formula & space group & case & method & result \\
\hline
Hf3WN6 & R-3 & spin-paired calculation & r2SCAN meta-GGA & volume 12.2 Å³/atom \\
Cs2Ba2OTe2 & I4/mmm & - & r2SCAN meta-GGA & formation energy -1.92 eV/atom \\
CoPdTiO6 & P2/c & - & r²SCAN+U & magnetic moment 0.00 μB/atom \\
CsBi5Fe6O17 & C2 & - & r²SCAN+rVV10 & magnetisation with spins free to turn 0.00 T; lead of the lowest order, collinear or not, over parallel spins 271 meV per magnetic atom \\
CuNiHfO4 & P4/nmm & - & r²SCAN+U & volume 11.1 Å³/atom \\
Ti2SiN4 & Pmma & - & r2SCAN meta-GGA & magnetic moment 0.00 μB/atom \\
La2Th2Pu & I4/mmm & - & r²SCAN+rVV10 & formation energy -0.01 eV/atom \\
Lu3CuO5 & P2_1/c & - & r2SCAN meta-GGA & density 8.55 g/cm³; energy above competing phases 93 meV/atom; cohesive energy 6.66 eV/atom \\